Compound	System	Functional	Remark	Net spin on all the Au atoms [electrons]	Net spin on all the Si atoms [electrons]
diamond cubic silicon	substitutional gold ($\mathrm{Au_{Si}}$), net charge +1, S = 1 spin state, roughly Cs-symmetric	DD-PBE0 on HSE06 geometries	the ground state is unsure	0.31	1.69